Calculated properties

Calculations on an individual Cl adatom on monolayer graphene with r²SCAN+rVV10 yield a shortest distance to an C atom at the transition state of the lowest-barrier hop of 3.00 Å, a transition-state height above the clean surface's topmost atom, for the lowest-barrier hop of 2.89 Å, a q_Bader at the saddle point of the easiest hop of -0.51 e and an unsigned Hirshfeld spin moment of the adatom in the transition state for the easiest hop of 0.40 μB.

Calculations on Ir_1 on clean TiC(100) with r²SCAN+rVV10 yield a shortest distance to an C atom at the transition state of the lowest-barrier hop of 1.89 Å, a transition-state height above the clean surface's topmost atom, for the lowest-barrier hop of 1.66 Å, a q_Bader at the saddle point of the easiest hop of -0.34 e and an unsigned Hirshfeld spin moment of the adatom in the transition state for the easiest hop of 0.00 μB.